DFT results

* surface reaction SiHF<sub>3</sub>_ads → SiHF<sub>2</sub>_ads + F_ads on single-crystal Mo(111): RPBE//rev-vdW-DF2 (remark: it probably has a faster way to split; the saddle is mainly another motion than the bond's breaking; the reactant is unbound in this method, so this means little) reaction barrier measured from the adsorbed reactant 0.30 eV
* free pair of neutral lanthanum and thallium atoms, Φ = V/V<sub>C</sub>, with V<sub>C</sub> the bare-nucleus Coulomb repulsion, lowest electronic state found: scalar-relativistic r²SCAN (remark: not checked against measurements; r2SCAN's free La atom has a configuration that isn't the lowest in CCSD(T); lacks spin-orbit coupling, which matters here) Coulomb screening function at an internuclear distance of 1.2 Å 0.00281, Coulomb screening function at an internuclear distance of 1.3 Å 0.00204, Coulomb screening function at an internuclear distance of 1.4 Å 0.00151, Coulomb screening function at an internuclear distance of 1.5 Å 0.00111, Coulomb screening function at an internuclear distance of 1.6 Å 0.000825, Coulomb screening function at an internuclear distance of 1.8 Å 0.000440